First-principles data

crystal; space group; theory; result
C20H12Cd3N14S6; P-1; HSE06; calculated band gap E_g 3.28 eV
CsRbEu2Sb2; P4mm; r²SCAN+rVV10; "fully spin-polarised energy range at the top of the valence band 1.09 eV; onset of opposite-spin states above the bottom of the conduction band 0.46 eV"
Cu2Mg3(PO4)3; C2/c; r²SCAN+U; "shortest P–O distance 1.53 Å; shortest Cu–O distance 1.90 Å; shortest Mg–O distance 2.01 Å"
YPt2Ag; P4/mmm; r2SCAN; "elastic tensor component C11 204 GPa; elastic tensor component C12 113 GPa; elastic tensor component C13 118 GPa; elastic tensor component C33 236 GPa; elastic tensor component C44 64.0 GPa; elastic tensor component C66 68.4 GPa"